DFT results

Within r2SCAN, a Ga vacancy with added 2 H near the interface of Al2O3 on As-terminated In0.5Ga0.5As(001) (5.4 Å into the In0.5Ga0.5As from interface 1, the upper As-terminated (001) face of In0.5Ga0.5As against Al2O3) (remark: one site in one model; shallow levels aren't counted) is found to have a charge state stable throughout the band gap of In$_{0.5}$Ga$_{0.5}$As of -1 e.